Calculated properties

Sr2LaTa3O11 (#71)
functional: r²SCAN
formation enthalpy: -3.37 eV/atom

Li5CuAl2 (#55)
functional: r²SCAN
B0: 35 GPa

Sc2SiS (#63)
functional: r2SCAN+rVV10
modulus of elasticity in shear: 72 GPa
Young's modulus: 177 GPa

Li3Nb7O19 (#176)
functional: r2SCANh, of the electrons alone, at long wavelengths
optical birefringence: 0.053
refractive index n: 2.321

AgMg2AlTe4 (#82)
functional: r2SCAN+rVV10
theoretical energy gap: 2.17 eV

ordered AlTe0.5Se0.5 (#187)
functional: r2SCAN+rVV10
modulus of elasticity in shear: 17 GPa
Young's modulus: 43 GPa

MnGaAl (Amm2)
functional: r²SCAN
net magnetic moment μ: 0.00 μB/atom

Sc2MgGa2 (#127)
functional: r²SCAN
B0: 76 GPa